First-principles data

Task: estimate the r²SCAN result for LaTiS3 (Pnma, No. 62).
Answer: total magnetic moment per atom 0.00 μB per atom

Task: estimate the r2SCAN, with independent particles result for Y3Zn2Al2Ge4As (R3m).
Answer: Im(ñ) of the film at 365 nm 2.53 and Re(ñ) of the film at 365 nm 3.00